According to HSE, the selenium-chlorine pair (Se_Si–Clᵢ) in diamond cubic Si [Fd-3m] (ground-state structure at each charge state q) (remark: a charge isn't stable at this strain) has a change in formation energy at +2% biaxial strain in the (001) plane in the most favourable orientation (charge 0) of -457 meV and a change in formation energy at +1% strain under uniaxial stress along [110] in the most favourable orientation (charge 0) of -193 meV. At the HSE level, Si on As's site next to interstitial H in cubic BAs [F-43m] (in its lowest form at each charge) (remark: it may have changed its form; not checked against measurements) shows a change in formation energy at +2% biaxial strain in the (001) plane in the most favourable orientation (charge 0) of -144 meV.